At the DFT (r2SCAN) level, Sr$_{7}$V$_{2}$H$_{2}$O$_{9}$ [#71] shows a maximum atomic magnetic moment μ$_{max}$ of 1.26 μ_B and an energy change from FM to the most stable non-FM ordering of -100 meV per magnetic atom.

According to DFT (r2SCAN), the cerium boride CeB$_{4}$ [#127] (remark: the magnetic order is undecided) has a maximum atomic magnetic moment μ$_{max}$ of 0.22 μ_B, a magnetisation μ$_{0M}$ of 0.06 T, a magnitude of the spin polarization at the Fermi level of 30 % and an energy change from FM to the most stable non-FM ordering of 0.0 meV per magnetic atom.